DFT results

r²SCAN run on intermetallic Ti3VFe4 in No. 123 (remark: doubtful) finished: electronic DOS in a window of about ±0.4 eV centered on the Fermi energy = 0.645 states/eV per atom, spin polarisation of the electronic states near the Fermi level = -1.00 %, largest single-site spin moment (m_max) = 2.296 Bohr magnetons
r2SCAN+rVV10 run on NbFePd14 in P4/mmm, neutral Fe-on-Pd antisite (site 4 of 5), 32-atom cell, from the pure elements finished: defect formation enthalpy ΔH_f = -0.1 eV
vdW-DF-C09 run on iridium palladium nickel silicide (IrPd3Ni4Si8) in No. 8, neutral Ni vacancy (site 2 of 3), 32-atom cell finished: electronic DOS in a window of about ±0.4 eV centered on the Fermi energy = 0.312 states/eV per atom
GGA-PBEsol run on Zn6S2Se3Te in Cm, Sb substituting for Se (site 2 of 3), 1 in 9 finished: ΔE_sub = 2.4 eV
HSE run on alpha-Fe2O3 (remark: doubtful: it includes the strain energy of another functional's geometry) finished: formation energy from the elements = -1.7 eV atom⁻¹; vs expt.: formation enthalpy = -824 kJ/mol, or -1.71 eV/atom (trigonal)
HSE run on BaCaAu2 in P4/mmm, (110) surface, 10.6 Å film (remark: doubtful: it includes the strain energy of another functional's geometry) finished: E_surf = 0.5 J m-2
r²SCAN run on intermetallic Pt3Cu7 in No. 12 finished: electronic DOS in a window of about ±0.2 eV centered on the Fermi energy = 0.392 states/eV per atom
r²SCAN run on hafnium zirconium niobium nitride (HfZr2NbN4) in No. 160, (11-20)-oriented surface, 6.4 Å film finished: vacuum work function = 3.0 eV
SevenNet-0 (machine-learned potential) run on LaSbP2 in No. 8, (010)-oriented surface, 11.9 Å film (remark: doubtful: the cells may differ in a second way, such as a distortion that only some of them made, so their differences needn't come from the stated change) finished: E_surf = 0.7 J m-2
rVV10 run on neptunium hydride (NpH2) in No. 225 (remark: not the ground state) finished: magnetic moment per atom = 1.2 μ_B/atom
HISS run on BiAsS3 in No. 62, (001)-oriented surface, 6.5 Å film finished: calculated VBM–CBM gap = 2.0 eV
revTPSS run on 2H-NbS2 in P63/mmc finished: electronic DOS in a window of about ±0.4 eV centered on the Fermi energy = 0.707 states/eV per atom
r²SCAN run on gahnite (Al2ZnO4), substitutional Nb impurity at the Zn site, 1 in 8 finished: a-axis length = 8.135 Å, average distance from the impurity site to the 4 nearest atoms = 2.054 Å, ΔV/V (per-atom volumes) = 2.042 %
r²SCAN run on SnGe2Si3N8 in Imm2 finished: a-axis length = 5.731 Å, b = 5.774 Å, lattice parameter c = 8.138 Å
GAM run on hafnium antimonide (HfSb2) in No. 140, substitutional Zr impurity at the Hf site, 1 in 8 finished: electronic DOS in a window of about ±0.4 eV centered on the Fermi energy = 0.412 states/eV per atom
r²SCAN run on V2CS in No. 166, neutral C vacancy, 28-atom cell finished: average outward relaxation of the first-neighbor shell around the defect = -0.112 Å, maximum host-atom displacement Δr_max = 0.134 Å
LDA run on Ga4AlN3As2 in No. 1 (remark: doubtful: it includes the strain energy of another functional's geometry) finished: formation energy from the elements = -0.5 eV atom⁻¹
r2SCAN+D3(BJ) run on intermetallic Ag4Al3 in No. 160, (11-20)-oriented surface, 7.3 Å film (remark: doubtful) finished: electronic DOS in a window of about ±0.2 eV centered on the Fermi energy = 0.337 states/eV per atom
LDA run on cobalt silicide (Co5Si3) in No. 193, neutral Co vacancy (15-fold site), 32-atom cell, Co-rich (remark: doubtful: it includes the strain energy of another functional's geometry) finished: defect formation enthalpy ΔH_f = 0.8 eV
HSE run on Rb2AgBr3 in Pnma, Pb substituting for Ag, 1 in 8 (remark: doubtful: it includes the strain energy of another functional's geometry) finished: ΔE_sub = 1.3 eV
GGA-PBEsol run on intermetallic Nb4VRu in No. 123 finished: electronic DOS in a window of about ±0.2 eV centered on the Fermi energy = 0.890 states/eV per atom, isotropic shear modulus μ (Hill approximation) = 53.00 GPa, modulus of elasticity (Hill average) = 146.6 GPa, c11 = 298.3 GPa, c12 = 181.1 GPa, c13 = 151.5 GPa
HSE run on TiZr2GeO8 in No. 12, neutral Zr vacancy, 36-atom cell, from the pure elements finished: defect formation enthalpy ΔH_f = 16.9 eV
r²SCAN run on intermetallic V8Zn in No. 139 finished: a-axis length = 8.820 Å, lattice parameter c = 3.084 Å
r²SCAN run on tungsten boride (W2B3) in No. 44 finished: a-axis length = 3.037 Å, b = 3.084 Å, lattice parameter c = 10.38 Å, crystallographic density D_x = 13.67 g/cm3, mean nearest-neighbour distance = 1.986 Å, mean nearest-neighbor distance d_NN(B) = 1.781 Å
r2SCAN+D3(BJ) run on LaFAt2 in No. 160 finished: cell volume per atom = 33 Å^3/atom
r²SCAN run on calcium titanium nitride (CaTi2N3) in No. 71, (010)-oriented surface, 6.2 Å film finished: vacuum work function = 2.6 eV
r²SCAN run on Ag3AsS4 in No. 121 finished: calculated VBM–CBM gap = 0.8 eV
GGA-PBEsol run on intermetallic Fe3Co5Pd2 in No. 156, substitutional Al impurity at the Fe site (site 3 of 3), 11.1% Al finished: electronic DOS in a window of about ±0.4 eV centered on the Fermi energy = 1.234 states/eV per atom, spin polarisation of the electronic states near the Fermi level = -44.16 %, total spin magnetic moment of the cell = 45.37 Bohr magnetons, largest single-site spin moment (m_max) = 2.640 Bohr magnetons
HSE run on A15 Cr, (001)-oriented surface, 10.7 Å film finished: calculated VBM–CBM gap = 0.0 eV; vs expt.: bulk Cr (phase not stated): band gap = 0 eV (metallic, no gap)
r²SCAN run on Al2GaB2N5 in No. 44, (010)-oriented surface, 7.1 Å film finished: E_surf = 3.0 J m-2
HSE run on intermetallic Au4Al in No. 65, (010)-oriented surface, 19.5 Å film finished: calculated VBM–CBM gap = 0.0 eV; vs expt.: bulk Au4Al (P213): band gap = 0 eV (a metal, no gap)
rVV10 run on WSeTe in No. 12 finished: formation energy from the elements = -0.2 eV atom⁻¹